First-principles data

LAK on r²SCAN geometries gives MgZnO2, Pmc2₁ phase, with 12.5% of Zn replaced by W (2.6 × 10^21 cm^-3) (long-range-ordered alloy, q = 0 dopant with periodic images, r2SCAN lattice of the undoped host, site point group m, no SOC) (remark: not checked against measurements; the host is distorted throughout the cell; another form is close in energy, and other methods may prefer it; the valence band edge is ill-defined) a calculated mean energy of the majority-spin W d level in the gap (above the valence band edge) of 2.57 eV, a calculated bottom of the majority-spin W d level in the gap (above the valence band edge) of 2.46 eV, a calculated top of the majority-spin W d level in the gap (above the valence band edge) of 2.66 eV, a filling of the majority-spin W d level in the gap of 100 % and a share on W of the majority-spin W d level in the gap of 72 %.